Simulation summary

| crystal | symmetry | case | theory | result |
|---|---|---|---|---|
| aluminum nitride (AlN) | P6₃mc, No. 186 | primary knock-on nitrogen atom, WZ, PKA coordinated by 4 Al, 192 atoms, 0 K, recoil ≈3° off a bond axis and away from that neighbor, 68° to a PKA→bonded neighbor vector, 106° to c, impact parameter b = 1.4 Å for N 4.1 Å downrange, single run, E_PKA = 22.6 eV | r²SCAN molecular dynamics | PKA kinetic energy at t = 2.55 fs 21.21 eV; PKA kinetic energy at t = 3.83 fs 20.01 eV; PKA kinetic energy at t = 5.14 fs 18.69 eV; PKA kinetic energy at t = 7.88 fs 15.50 eV; PKA kinetic energy at t = 11.63 fs 10.90 eV; PKA kinetic energy at t = 17.96 fs 8.29 eV |
| silicon (Si) | Fd3̄m, No. 227 | primary knock-on silicon atom, PKA coordinated by 4 Si, 144-atom supercell, 0 K, recoil direction [0.69 1 -0.38], 54° from the direction to a bonded neighbor, impact parameter 1.2 Å with the Si atom 4.3 Å ahead, single trajectory, PKA energy 11.9 eV | r²SCAN molecular dynamics | PKA kinetic energy at t = 36.32 fs 3.27 eV; PKA kinetic energy at t = 57.32 fs 1.18 eV; PKA kinetic energy at t = 85.49 fs 0.22 eV |
| silicon dioxide (SiO₂) | - | primary knock-on oxygen atom, α-quartz type, PKA coordinated by 2 Si, 180-atom supercell, 0 K, recoil direction [0.45 0.55 -1 -0.62], 48° from the direction to a bonded neighbor, impact parameter 0.6 Å with the O atom 4.5 Å ahead, PKA energy 22.6 eV, single trajectory | r²SCAN molecular dynamics | PKA kinetic energy at t = 27.67 fs 4.19 eV; PKA kinetic energy at t = 42.5 fs 1.96 eV; PKA kinetic energy at t = 63.74 fs 0.76 eV; PKA kinetic energy at t = 94.48 fs 0.76 eV; PKA kinetic energy at t = 140.4 fs 0.45 eV; PKA kinetic energy at t = 210.45 fs 0.01 eV |
| ordered Si₀.₅Ge₀.₅ | F4̄3m, No. 216 | primary knock-on germanium atom, individual trajectory, 144-atom cell, T = 0 K, struck atom bound to 4 Si atoms and given 17.2 eV of kinetic energy, directed about 3° from [100] and 52° from the direction of a bonding partner, Si atom 4.2 Å forward along the recoil axis at a lateral offset of 1.8 Å | r²SCAN molecular dynamics | PKA kinetic energy at t = 6.34 fs 16.12 eV; PKA kinetic energy at t = 8.06 fs 15.54 eV; PKA kinetic energy at t = 11.6 fs 14.19 eV; PKA kinetic energy at t = 19.22 fs 11.56 eV; PKA kinetic energy at t = 27.61 fs 9.80 eV; PKA kinetic energy at t = 38.94 fs 8.69 eV |
| silicon carbide (SiC) | P6₃mc, No. 186 | primary knock-on silicon atom, 4H polytype, PKA on one of the inequivalent sites with 4 C nearest neighbors, 192-atom supercell at 0 K, recoil along [0.71 0.07 -0.78 1], 22° from the direction to a bonded neighbor, impact parameter 0.7 Å with the C atom 1.8 Å ahead, single trajectory at a PKA energy of 67.5 eV | r²SCAN molecular dynamics | PKA kinetic energy at t = 36.79 fs 0.72 eV; PKA kinetic energy at t = 55.82 fs 0.04 eV; PKA kinetic energy at t = 82.1 fs 1.33 eV; PKA kinetic energy at t = 123.38 fs 1.40 eV; PKA kinetic energy at t = 183.56 fs 0.77 eV; PKA kinetic energy at t = 277.49 fs 0.20 eV |
| GaAs | F-43m | recoiling As atom, bonded to 4 Ga, 144-atom cell at 0 K, kicked along [1 0.08 0.09], 55° from pointing at a bonded neighbour, on a line that passes 1.5 Å from the Ga atom 4.5 Å ahead, one trajectory after a recoil of 14.3 eV | r²SCAN molecular dynamics | PKA kinetic energy at t = 60.51 fs 3.57 eV; PKA kinetic energy at t = 91.61 fs 0.60 eV; PKA kinetic energy at t = 136.28 fs 0.19 eV; PKA kinetic energy at t = 203.78 fs 0.04 eV; PKA kinetic energy at t = 301.28 fs 0.08 eV; PKA kinetic energy at t = 451.28 fs 0.08 eV |
| hafnia (HfO₂) | - | primary knock-on oxygen atom, monoclinic baddeleyite structure, axes a < b < c, β = 99°, bonded to 4 Hf, 192-atom cell at 0 K, kicked along [0.17 -1 0.28], 30° from pointing at a bonded neighbour, on a line that passes 1.1 Å from the Hf atom 1.9 Å ahead, one trajectory after a recoil of 35.7 eV | r²SCAN molecular dynamics | PKA kinetic energy at t = 2.71 fs 32.09 eV; PKA kinetic energy at t = 3.81 fs 27.57 eV; PKA kinetic energy at t = 5.53 fs 17.92 eV; PKA kinetic energy at t = 8.27 fs 14.79 eV; PKA kinetic energy at t = 12.26 fs 15.63 eV; PKA kinetic energy at t = 19.14 fs 7.65 eV |
| silicon nitride (Si₃N₄) | - | primary knock-on nitrogen atom, β-Si₃N₄ lattice, recoil atom on a C3 axis with 3 Si nearest neighbors, 182-atom box at 0 K, launched with 17.2 eV of kinetic energy along [0.03 -0.27 0.24 1], 41° off head-on with a bonded neighbor, launch line missing the N atom 2.7 Å ahead by 0.9 Å, single MD run | r²SCAN molecular dynamics | PKA kinetic energy at t = 27.54 fs 1.79 eV; PKA kinetic energy at t = 38.78 fs 0.35 eV; PKA kinetic energy at t = 59.83 fs 0.78 eV; PKA kinetic energy at t = 87.72 fs 0.09 eV; PKA kinetic energy at t = 129.83 fs 0.03 eV; PKA kinetic energy at t = 195.26 fs 0.13 eV |